{"compound": "bare tungsten(110)", "system": "trichloro(cyclopentadienyl)hafnium adsorbed on a full inhibitor layer of aniline (bound by aniline → C6H6N* + ½ H2; 2.0 per nm²), slab cell with a surface area of 1.48 nm²", "method": "transition-state theory on rev-vdW-DF2//r2SCAN+rVV10", "remark": "not checked against measurements; the adsorbed precursor has a lower state, perhaps behind a barrier; with estimated vibrations", "Arrhenius activation energy of molecular desorption (250 °C) [eV]": 0.75, "log10 of the rate constant of molecular desorption in s⁻¹ (150 °C)": 9.7, "log10 of the rate constant of molecular desorption in s⁻¹ (250 °C)": 11.4, "log10 of the rate constant of molecular desorption in s⁻¹ (350 °C)": 12.6}
{"compound": "bare (001) surface of C54-TiSi2", "system": "F atom (bonded to Ti of the surface; one of 2 alike) of reacted XeF2 (split into Xe (on Ti) and 2 × F (on Ti)), θ = 0.64 nm⁻²", "method": "r2SCAN+rVV10", "remark": "the thin slab distorts; the surface is metastable, as it has a lower form; other products may be lower", "bond length F-Ti (to the surface) [Å]": 1.79, "height above the adsorbate-free surface's top heavy atom [Å]": 2.0}
{"compound": "gas-phase reaction Al(C2H5)2Cp → AlH(C2H5)Cp + C2H4", "method": "ωB97M(2)//PBE0-D3(BJ)", "remark": "the same calculation in ωB97M-V missed its lab check", "reaction enthalpy at 298 K [kJ/mol]": 118.9}
{"compound": "bare Mo(110)", "system": "reaction ZnEt2 → ZnEt* + Et* (ZnEt2 = diethylzinc), 1.12 nm² cell, gas at 10 Pa", "method": "transition-state theory on optB88-vdW//r2SCAN+rVV10", "remark": "r2SCAN+rVV10 missed its lab check on sticking probabilities; the saddle may be that of another motion", "log10 of the rate constant of the reaction from the adsorbed state in s⁻¹ (250 °C)": 12.5}